| Formula | System | Theory | Remark | Result |
|---|---|---|---|---|
| adsorbed CH$_3$F on clean CoSi$_2$(111) with a Si–Co–Si triple layer as the outermost layer | coverage 0.91 × 10¹⁴ cm⁻², molecular state | r2SCAN+rVV10 | - | deformation energy of the surface 0.00 eV; E(adsorbate in adsorbed geometry) − E(relaxed free adsorbate) 0.00 eV; adsorbate-surface interaction energy E$_{int}$ at the adsorbed geometry -0.20 eV; change in nonlocal dispersion energy on adsorption -0.12 eV; change in zero-point energy upon adsorption 0.02 eV; maximum harmonic frequency of the adsorbate 3125 1/cm |
| Ru(EtCp)2 adsorbed on bare InP(110) | coverage 0.68 × 10¹⁴ cm⁻², molecular state | r2SCAN+rVV10 | - | deformation energy of the surface 0.09 eV; E(adsorbate in adsorbed geometry) − E(relaxed free adsorbate) 0.07 eV; adsorbate-surface interaction energy E$_{int}$ at the adsorbed geometry -1.17 eV; change in nonlocal dispersion energy on adsorption -0.59 eV |
| atomic Cl adsorbed on bare monoclinic HfO2(-111) | coverage 0.76 per nm² | r2SCAN+rVV10 | - | deformation energy of the surface 2.11 eV; adsorbate-surface interaction energy E$_{int}$ at the adsorbed geometry -3.85 eV; change in nonlocal dispersion energy on adsorption -0.21 eV; change in zero-point energy upon adsorption 0.03 eV; maximum harmonic frequency of the adsorbate 275 1/cm |
| CH$_4$ on the clean, siloxane-closed (0001) surface of α-quartz SiO$_2$ | coverage 0.70 × 10¹⁴ cm⁻², molecular state | r2SCAN+rVV10 | - | deformation energy of the surface 0.00 eV; E(adsorbate in adsorbed geometry) − E(relaxed free adsorbate) 0.00 eV; adsorbate-surface interaction energy E$_{int}$ at the adsorbed geometry -0.12 eV; change in nonlocal dispersion energy on adsorption -0.08 eV; change in zero-point energy upon adsorption 0.02 eV; maximum harmonic frequency of the adsorbate 3154 1/cm |
| Cl/Si(100) adatom system (clean substrate, p(2×2) asymmetric-dimer model) | adsorbate loading of 0.85 per nm² | r2SCAN+rVV10 | - | deformation energy of the surface 0.45 eV; adsorbate-surface interaction energy E$_{int}$ at the adsorbed geometry -4.50 eV; change in nonlocal dispersion energy on adsorption -0.09 eV; change in zero-point energy upon adsorption 0.03 eV; maximum harmonic frequency of the adsorbate 524 1/cm |
| SiPh(OMe)3 adsorbed on hydroxylated α-Al2O3(0001), with 15.3 bridging OH per nm² | coverage 0.73 × 10¹⁴ cm⁻², molecular state | r2SCAN+rVV10 | - | deformation energy of the surface 0.08 eV; E(adsorbate in adsorbed geometry) − E(relaxed free adsorbate) 0.07 eV; adsorbate-surface interaction energy E$_{int}$ at the adsorbed geometry -1.28 eV; change in nonlocal dispersion energy on adsorption -0.65 eV |
| tBuNHNH2 adsorbed on bare Cu(111) | coverage 1.14 × 10¹⁴ cm⁻², molecular state | r2SCAN+rVV10 | - | deformation energy of the surface 0.12 eV; E(adsorbate in adsorbed geometry) − E(relaxed free adsorbate) 0.13 eV; adsorbate-surface interaction energy E$_{int}$ at the adsorbed geometry -1.63 eV; change in nonlocal dispersion energy on adsorption -0.51 eV |
| SiH$_2$I$_2$ adsorbed on H-terminated Ge(100)-(2×1) with one H per dimer atom | coverage 0.78 × 10¹⁴ cm⁻², molecular state | r2SCAN+rVV10 | - | deformation energy of the surface 0.01 eV; E(adsorbate in adsorbed geometry) − E(relaxed free adsorbate) 0.00 eV; adsorbate-surface interaction energy E$_{int}$ at the adsorbed geometry -0.42 eV; change in nonlocal dispersion energy on adsorption -0.33 eV; change in zero-point energy upon adsorption 0.01 eV; maximum harmonic frequency of the adsorbate 2258 1/cm |
| iPrOH adsorbed on Si0.5Ge0.5(100), with OH on each dimer's Si and H on its Ge, on alternate sides of the row | coverage 0.82 × 10¹⁴ cm⁻², molecular state | r2SCAN+rVV10 | one random arrangement of the alloy | deformation energy of the surface 0.05 eV; E(adsorbate in adsorbed geometry) − E(relaxed free adsorbate) 0.02 eV; adsorbate-surface interaction energy E$_{int}$ at the adsorbed geometry -0.86 eV; change in nonlocal dispersion energy on adsorption -0.21 eV |
| SiBr4 adsorbed on hydroxylated monoclinic ZrO2(-111), with 4.5 bridging OH per nm² | coverage 0.75 per nm², intact | r2SCAN+rVV10 | partly dissociated, with a bond stretched by over 18%; a bond of the surface opens | deformation energy of the surface 2.76 eV; E(adsorbate in adsorbed geometry) − E(relaxed free adsorbate) 3.92 eV; adsorbate-surface interaction energy E$_{int}$ at the adsorbed geometry -8.96 eV; change in nonlocal dispersion energy on adsorption -0.64 eV; change in zero-point energy upon adsorption 0.02 eV; maximum harmonic frequency of the adsorbate 706 1/cm |
| HNEtMe adsorbed on TiN(111), with a full layer of NH in the places of the next N | coverage 1.08 × 10¹⁴ cm⁻², molecular state | r2SCAN+rVV10 | an idealized termination | deformation energy of the surface 0.04 eV; E(adsorbate in adsorbed geometry) − E(relaxed free adsorbate) 0.01 eV; adsorbate-surface interaction energy E$_{int}$ at the adsorbed geometry -0.53 eV; change in nonlocal dispersion energy on adsorption -0.31 eV |
| SiH3(NMe2) adsorbed on hydroxylated β-Ga2O3(010), with 5.8 terminal OH and 5.8 bridging OH per nm² | coverage 0.73 per nm², intact | r2SCAN+rVV10 | - | deformation energy of the surface 0.05 eV; E(adsorbate in adsorbed geometry) − E(relaxed free adsorbate) 0.03 eV; adsorbate-surface interaction energy E$_{int}$ at the adsorbed geometry -0.84 eV; change in nonlocal dispersion energy on adsorption -0.33 eV |